Calculated properties

Compound & Symmetry & System & Method & Remark & Result \\
\hline
amorphous InGaZnO4 with a low mass density of 5.53 g cm⁻³ & - & O atom (bonded to 2 In and 2 Zn; to 2 In and 1 Zn without the defect; 3.69 Å from the defect) at interstitial H (charge +1; as a hydroxyl; nearest metals In at 2.6 Å, In at 2.6 Å, In at 2.7 Å, Ga at 2.8 Å and Ga at 2.8 Å) & r²SCAN & not checked against measurements; a learned potential made the glass; includes a lasting rearrangement of the glass; without the cell's charged background, about 0.2 eV higher per unit of positive charge; with the core hole its sign may differ & initial-state O 1s binding-energy shift (relative to its element's mean in the defect-free film) 0.16 eV; initial-state O 1s binding-energy shift (relative to the same atom without the defect) 0.23 eV \\
cubic SiC & F-43m, #216 & four-layer hexagonal inclusion on (111), for the pair of interfaces, repeat distance 55 Å & HSE06 on r2SCAN geometries & not checked against measurements & calculated band gap without the fault 2.226 eV \\
scission of surface-bound HCOOH into surface-bound HCO and OH on Mo(110) predosed with F to 10.7 atoms/nm² & - & lateral cell area: 1.12 nm² & RPBE//rev-vdW-DF2 & the layer rearranges into a higher form than its reference, and a lower one may exist; the layer has a lower arrangement that the search missed; the barrier may be too high, as the path starts above the reactants' lowest state & activation barrier from the adsorbed reactant 0.65 eV; reverse activation barrier from the separately adsorbed products 2.06 eV \\
CF3C(O)CC(CF3)O adsorbed on Rh(111) & - & - & rev-vdW-DF2 & - & net Bader charge on the adsorbate -0.83 e; work function change on adsorption (one adsorbate per 1.57 nm²) 0.28 eV; highest harmonic wavenumber of the adsorbate 1436 cm-1 \\
a-SiO2 (4.1 OH/nm²) & - & reaction O-[C4H12NSi]* + Hf(OiPr)4 → O-Hf(OiPr)3* + [C4H12NSi]OiPr (Hf(OiPr)4 = tetraisopropoxohafnium) at a full inhibitor layer of bis(dimethylamino)dimethylsilane (bound by SiMe2(NMe2)2 + H* → SiC4H12N* + C2H7N; 2.1 per nm²), less one molecule per cell,, slab cell with a surface area of 1.45 nm² & ωB97M-V//r2SCAN+rVV10 & not checked against measurements; one patch of a glass that a learned potential made; the reference layer relaxed to a lower form; the slab has a lower form & reaction energy (from the separated reactants to the adsorbed products) -1.18 eV; reaction energy (from the separated reactants to the separated products) -0.02 eV \\
clean C54-TiSi2(001) & - & reaction SiMe3(NMe2) → C5H14NSi* + H* (by C-H scission; SiMe3(NMe2) = (dimethylamino)trimethylsilane), slab cell with a surface area of 1.57 nm² & optB88-vdW//r2SCAN+rVV10 & r2SCAN+rVV10 missed its lab check on barriers; includes a rearrangement of the surface; the slab has a lower form & activation barrier (from the adsorbed state) 0.99 eV \\
α-Si3N4 & - & platinum at an interstitial site & DD-RSH-CAM & a lower state may be missing; a further charge may be stable; the carriers may be the host's own; a charge may not be stable; this method missed its lab check & lowest stable charge -4 e \\
the second intermediate in the aqueous cleavage of the Si-N bond of SiH(OH)2-NHSiH3 (a cluster model of silicon nitride) by HF2⁻ & - & 3 further explicit waters, etchant at 1 mol/L, associative path; at this point: adduct & B3LYP-D4/C-PCM & - & Si-N distance (bond to the leaving group) 2.061 Å; Si-F distance (new bond) 1.706 Å; angle between the new bond and the bond to the leaving group 175 degrees \\
hexagonal TaSi2 & P6_222, #180 & Fe replacing Ta at a stacking fault with (0001) fault plane, R = 1/6[2-1-10] & r²SCAN & not checked against measurements & segregation energy (on the site nearest the fault plane, negative if bound) 0.324 eV; segregation energy (on the lowest site near the fault, negative if bound) -0.103 eV; change in the fault energy per 1% of sites (estimated for a dilute random solution) -0.3 mJ/m² \\
dimerized Si(100) (2×1) fully covered by OH/H pairs, one per dimer, with the OH groups in line along one side of the row & - & F atom (bonded to Si of the surface; one of 2 alike) of reacted SF6 (split into F4S (with no bond to the surface) and 2 × F (on Si)), adsorbate coverage of 0.85 per nm² & r2SCAN ΔSCF on r2SCAN+rVV10 geometries & its lab check passed, but had no case like this; other products may be lower & core-level F 1s binding energy (from the vacuum level of the adsorbate-free surface, calibrated to one measured line) 690.16 eV \\
gaseous NbF5 & - & name: niobium pentafluoride & ωB97M-V//ωB97X-D3(BJ) & - & Nb 4d share of the extra electron's orbital in the relaxed anion 68 %; F 2p share of the extra electron's orbital in the relaxed anion 22 %; share of the extra electron's orbital in the relaxed anion that lies outside the free atoms' occupied shells 10 %; root-mean-square radius of the extra electron's orbital in the relaxed anion 1.3 Å \\
entrance-channel complex of the gas-phase Ru(CH2CHCHCH2)(CO)2 + Si2H6 → Ru(CH2CHCHCH2)(SiH3)2(CO)2 oxidative addition & - & singlet spin state & ωB97M-V//ωB97X-D3(BJ) & not checked against measurements & enthalpy at 298 K relative to the separated reactants -119.9 kJ/mol \\